Simulation summary

HF-dosed β-Si3N4(10-10) with 4.5 nm⁻² NH2 and 4.5 nm⁻² NH, at HF coverage 1.5 nm⁻², A = 1.32 nm² per surface cell
functional: r²SCAN+rVV10
remark: from a provisional projection
initial-state average ICOHP of the back bonds to N left unbroken, for surface Si that gains 1 added F neighbours: -8.15 eV
final-state average ICOHP of the unbroken back bonds to N of surface Si atoms having 1 added F neighbors: -8.60 eV